Calculated properties

At the DFT-PBEsol level, Mg₃S₂Te (No. 164) shows a cell volume per atom of 20 A^3/atom.